monoclinic C3GeSi5Sn3 (Cm, No. 8), -3% (001) biaxial strain
functional: r²SCAN
lowest optical-branch frequency at the BZ center (negative for an imaginary mode): 101.8 cm-1

Mg2SiO4 (I-42d), at 6 GPa
functional: r²SCAN
ΔV/V: -6.553 %